First-principles data

monoclinic HfO₂, oxygen monovacancy complexed with a carbon atom occupying an oxygen lattice site, on O bonded to 4 Hf at 2.20 Å on average and O bonded to 3 Hf at 2.08 Å on average, magnetization 1 μB per cell at charge -1 and 0 μB per cell at charge -2, not the lowest-energy form at charge -2
functional: HISS + one-dimensional multiphonon theory with HSE06 coupling
remark: such values missed their lab check badly, and real capture can be far faster
direct MPE electron capture cross section at room temperature (initial charge -1): 7.2e-18 cm²